compound; symmetry; theory; number of 3p electrons per potassium atom in filled states; normalized first moment of the occupied K 3p projected density of states about the VBM [eV]; number of 6s electrons per thallium atom in filled states; normalized first moment of the occupied Tl 6s projected density of states about the VBM [eV]; number of 6p electrons per thallium atom in filled states; number of 5d electrons per cerium atom in filled states
K2TlCeCl6; P2_1/c; r2SCAN+U; 6.0; -13.32; 1.9; -4.20; 0.7; 1.6